Task: estimate the r²SCAN result for the (10-11) surface of Sc3ZrO (R3m).
Answer: γ_surf 1.5 J/m^2

Task: estimate the r²SCAN result for hexagonal InPtPr(10-11) (P-62m, #189).
Answer: γ_surf 1.2 J/m^2

Q: What does r²SCAN give for rhombohedral Al3NiZr2(20-25) (R-3m, #166)?
A: The γ_surf is 2.1 J/m^2.

Q: What does r2SCAN+rVV10 give for tetragonal Ba2TeF2(102) (I4/mmm, #139)?
A: The γ_surf is 0.6 J/m^2.